crystal, method, remark, result, measured
Fe3C-type Pt₃Si, r2SCAN, -, formation energy -0.5 eV/atom, Pt3Si (phase not stated): formation enthalpy = -210.9 kJ/mol
CaPdF₆(011̄2) on tantalum(V) nitride (110), r2SCAN+rVV10, -, work of separation 1.04 J/m²; shortest distance across 1.98 Å; interface dipole 0.340 eV, -
film of ScTi on a-ZrO₂, r2SCAN, a learned potential made the glass; this method failed a lab check: effective work function on HfO₂, effective work function 3.65 eV, -
aluminum(110) on AlGa₃N₄(010) [wurtzite (11-20)], r2SCAN+rVV10, this method failed a lab check: work of separation, work of separation 1.90 J/m², -
a-LaScO₃/4H-SiC gate stack, r2SCAN with hybrid band edges, a learned potential made the glass; this method failed a lab check: barrier for electrons, electron barrier 0.0300 eV, -
film of CaIr on a-Al₂O₃, r2SCAN with HSE06 band edges, a learned potential made the glass; doubtful, hole barrier 5.03 eV, -
Pmn21 Cu2ZnSiS4(010) on Fm-3m MgO(100), r2SCAN+rVV10, -, work of separation 0.337 J/m²; shortest distance across 2.86 Å; interface dipole -0.0741 eV, -
"gold(111) on thallium(I) oxide (0001), lattice match 2", r2SCAN+rVV10, this method failed a lab check: work of separation, work of separation 0.877 J/m², -